Computed values

compound, space group, system, theory, remark, result
monoclinic HfO2, P21/c, "Ca on Hf's site next to interstitial Cu, charge +2, spin 1/2, about C1 symmetry, nucleus: Hf with 7 O at 2.07 to 2.18 Å, 2.07 Å from the atom with the most spin", r2SCAN on HSE06 geometries, -, net unpaired spin inside the atomic Voronoi polyhedron -0.017 electrons
SiO2 on relaxed Si0.5Ge0.5(001), -, O atom (bonded to 2 Si at 1.61 to 1.65 Å with an angle of 134°; 3.4 Å from the defect's centre; 1.3 Å into the amorphous SiO2 from the interface) at a Ge dangling bond (backed by two Si and one Ge) (charge -1; 0.7 Å into the Si0.5Ge0.5 from the interface) in a stack, r2SCAN ΔSCF on HSE06 geometries, atoms' shifts narrowly missed their lab check; one small model of the interface; the alloy is an ordered stand-in, oxygen 1s binding energy minus its average over the interior of the amorphous SiO2 lacking the defect -1.38 eV